With transition-state theory on RPBE with r2SCAN+rVV10's prefactor, we obtain for a Mn monomer at a close-packed step on Ir(100) (remark: the same calculation in r2SCAN+rVV10 missed its lab check on barriers) a hopping rate per path along the step edge, at its foot, at 25 °C of 3700 s⁻¹, a hopping rate per path along the step edge, at its foot, at 100 °C of 250000 s⁻¹, a hopping rate per path along the step edge, at its foot, at 250 °C of 3e+07 s⁻¹ and a hopping rate per path along the step edge, at its foot, at 400 °C of 4.2e+08 s⁻¹. Calculations on an O atom (bonded to 4 Zn; to 5 Zn without the defect; 2.86 Å from the defect) at an O vacancy holding one H (charge +1; as H on metal; the missing O was bonded to 1 Ga and 3 Zn; nearest metals Ga at 1.9 Å, Zn at 2.0 Å, Zn at 2.5 Å, Zn at 2.6 Å and Zn at 3.5 Å) in amorphous gallium-zinc oxide (1:2 Ga:Zn) with LAK on r2SCAN geometries (remark: such values missed their lab check; a learned potential made the glass) yield a ¹⁷O NMR quadrupolar coupling parameter C_Q of 2.30 MHz. Calculations on C2H5* dissociation into CH3CH* and H* on Al-terminated Al3Ti(110) with 10.7 preadsorbed C atoms per nm² (slab area 1.4 × 10⁻¹⁴ cm² per cell) with harmonic transition-state theory on r2SCAN+rVV10//rev-vdW-DF2 (remark: the same calculation in rev-vdW-DF2 missed its lab check on clean surfaces' barriers; the surface itself rearranges; the layer rearranges into a lower form than its reference; the layer has a lower arrangement that the search missed; the barrier may be too high, as the path starts above the reactants' lowest state; counts from the reactant's rearranged layer; the top may be too high, as its layer is in a higher form than the reactant's; may include a further rebuilding of the surface) yield a base-10 logarithm of the forward reaction rate constant in s⁻¹ at 200 °C of -6.4, a base-10 logarithm of the forward reaction rate constant in s⁻¹ at 300 °C of -3.1 and a base-10 logarithm of the forward reaction rate constant in s⁻¹ at 400 °C of -0.8. With DFT (r2SCAN), we obtain for interstitial K in ceria (CeO2) (Fm-3m) (remark: a lower state may be missing) an unpaired electron count at charge +1 of 0.0 and an unpaired electron count at charge 0 of 1. With detailed balance with unit sticking on r2SCAN+rVV10//rev-vdW-DF2, we obtain for CHCCHCHCCH adsorbed on Rh(100) (remark: the same calculation in rev-vdW-DF2 missed its lab check on binding energies) a common logarithm of the desorption rate coefficient k_des in s⁻¹ at 200 °C of -57.6, a common logarithm of the desorption rate coefficient k_des in s⁻¹ at 300 °C of -43.9 and a common logarithm of the desorption rate coefficient k_des in s⁻¹ at 400 °C of -34.3. Calculations on Os_Mg in periclase (magnesium oxide) (charge -1, spin 1/2, about D4h symmetry, nucleus: Os with 6 O at 2.19 to 2.43 Å, part of the defect and with the most spin) with hybrid DFT (HSE06) (remark: transition-metal guests' couplings missed their lab check; much of the isotropic part may be the PAW potential's error; the PAW potential made test molecules' isotropic parts too large; the orbital term is left out, and may be large; the isotropic part lacks core polarization; in a test radical the isotropic part was over 25% off the all-electron value) yield a principal value of A(¹⁸⁹Os) with the smallest absolute value of 833 MHz, an osmium-189 hyperfine tensor eigenvalue with the second-largest absolute value of 833 MHz and a ¹⁸⁹Os A-tensor principal component (largest in magnitude) of 967 MHz. With binary-encounter-Bethe (BEB) theory on G0W0 levels//ωB97X-D3(BJ), we obtain for gaseous IrO2F (name: fluorodioxoiridium) (remark: not checked against measurements) a maximum total electron-impact ionization cross section of 9.03 Å² and an electron energy at the ionization cross section maximum of 98 eV. Calculations on gaseous CoCp(CO)(SMe2) (name: carbonyl(cyclopentadienyl)(dimethyl sulfide)cobalt) with G0W0@ωB97X-D3(BJ)//ωB97X-D3(BJ) (remark: not checked against measurements; a ground state's spin is unsure) yield an ionisation energy of occupied level 1, counted from the highest, degenerate levels grouped of 6.3 eV, an ionisation energy of occupied level 2, counted from the highest, degenerate levels grouped of 6.6 eV, an ionisation energy of occupied level 3, counted from the highest, degenerate levels grouped of 7.1 eV, an ionisation energy of occupied level 4, counted from the highest, degenerate levels grouped of 8.5 eV, an ionisation energy of occupied level 5, counted from the highest, degenerate levels grouped of 8.5 eV and an ionisation energy of occupied level 6, counted from the highest, degenerate levels grouped of 9.0 eV. Calculations on a Zn atom (bonded to 4 O at 1.89 to 2.09 Å) in amorphous multicomponent oxide with In, Ga and Zn cations in a mole ratio of 1:2:1 (defect-free, melt-quenched sample 7) with LAK on r2SCAN geometries (remark: such values missed their lab check; a learned potential made the glass) yield a zinc-67 quadrupolar coupling C_Q of -27.5 MHz. Calculations on an N atom (in C6H14N; bonded to 2 C, and to Ti of the surface) of the adsorbed product of the step SiH3(NiPr2) → SiH3* + NiPr2* on bare TiN(100) (coverage 0.86 per nm²) with r2SCAN ΔSCF on r2SCAN+rVV10 geometries (remark: its lab check passed, but had no case like this; the product may have lower forms) yield a N 1s BE (vs. EF, one-point calibration to experiment) of 397.65 eV, a N 1s binding energy shift relative to the substrate peak of 0.43 eV, an initial-state component of the N 1s binding energy shift with respect to the substrate line of -0.40 eV and a final-state relaxation term in BE(N 1s) − BE(substrate N 1s) of 0.83 eV. With HISS, we obtain for chlorine incorporated in place of oxygen in an amorphous In-Zn-O network (In-to-Zn ratio of 1 to 5) (O site, first-shell Zn at 1.96, 1.99, 2.01 and 2.09 Å in the undefected cell) (remark: a learned potential made the glass; not checked against measurements; one site in one model) an energy change on filling the oxygen vacancy from ½Cl2 (charge 0 before and +1 after, Fermi level at the conduction band edge, negative if favourable) of -2.48 eV and an energy change on filling the oxygen vacancy from ½Cl2 (charge +2 before and +1 after, Fermi level at the conduction band edge, negative if favourable) of -2.44 eV. With r2SCAN+rVV10, we obtain for a shorted capacitor of wurtzite Ga0.67Sc0.33N (0001) between Zr-ended ZrN(111) electrodes (8 cation planes thick, ordered alloy with zigzag chains of the rarer cation, rock-salt ZrN strained to fit the film, single domain, at the interface that the polarization points away from) (remark: not checked against measurements; an interface reacted) a number of contacts per unit area between film Sc and electrode Zr atoms of 10.6 per nm², a shortest Sc(film)–Zr(electrode) distance of 3.09 Å and an average Sc(film)–Zr(electrode) contact distance of 3.10 Å. With PW6B95-D3(BJ)//ωB97X-D3(BJ), we obtain for the gas-phase abstraction Nb(CH3O)5 + CH3 → Nb(CH3O)4(HCHO) + CH4 (remark: the same calculation in ωB97M-V missed its lab check on transition metals' reaction enthalpies) a ΔH of reaction at 298 K of -60.9 kJ/mol. With DFT (r2SCAN), we obtain for an O atom (bonded to 3 Ga; 3.76 Å from the defect) at an O vacancy holding one H (charge -1; as H on metal; the missing O was bonded to 3 Ga; nearest metals Ga at 1.9 Å, Ga at 1.9 Å, Ga at 2.0 Å, Ga at 2.6 Å and Ga at 3.2 Å) in glassy Ga2O3 (remark: not checked against measurements; a learned potential made the glass; metals trap two of the electrons; without the cell's charged background, about 0.2 eV higher per unit of positive charge; with the core hole its sign may differ) an initial-state oxygen 1s core-electron binding energy minus its mean value in the film without defects of -0.08 eV and an initial-state ΔBE(O 1s) vs. the same atom without the defect of 0.13 eV. Calculations on an O atom (bonded to 1 Ga and 2 Zn; to 1 In, 1 Ga and 2 Zn without the defect; 2.73 Å from the defect) at an O vacancy with one H 2.2 Å away (charge -1; as H on metal; the missing O was bonded to 3 Ga; the metals nearest to the vacant site are Ga at 1.6 Å, Ga at 1.6 Å, Ga at 2.5 Å, Ga at 3.2 Å and Ga at 3.3 Å) in amorphous multicomponent oxide with In, Ga and Zn cations in a mole ratio of 1:3:2 with DFT (r2SCAN) (remark: not checked against measurements; a learned potential made the glass; metals trap two of the electrons, and in HSE06 such forms are almost never as stable as charge +1; without the cell's charged background, about 0.2 eV higher per unit of positive charge; with the core hole its sign may differ) yield an initial-state oxygen 1s core-electron binding energy minus its mean value in the film without defects of 0.10 eV and an initial-state ΔBE(O 1s) vs. the same atom without the defect of -0.39 eV. With ωB97M-V/SMD//B3LYP-D4, we obtain for the aqueous oxidation of the Si-Sb bond of SiH2(OH)-SbH2 (a cluster model of antimony-doped silicon) by H2SO5 (one-step oxidation mechanism, with 3 additional explicit waters, etchant as a preformed complex at 1 M) (remark: this method missed its lab check; a lower path may exist) a gas-phase electronic energy component of the Gibbs free energy of activation at 25 °C of -17.9 kJ/mol, a continuum solvation component of the Gibbs free energy barrier at 25 °C of 44.0 kJ/mol, a zero-point component ΔE_ZPE of the Gibbs activation energy at 25 °C of -7.2 kJ/mol, a thermal enthalpy contribution to the Gibbs free energy of activation at 25 °C of 1.7 kJ/mol and a −TΔS‡ at 25 °C of 46.9 kJ/mol.